Calculated properties

Formula; Symmetry; Theory; Hole mass (harmonic mean over directions) [m_e]
Zr2GeSiO8; I-4m2; PBE; 2.801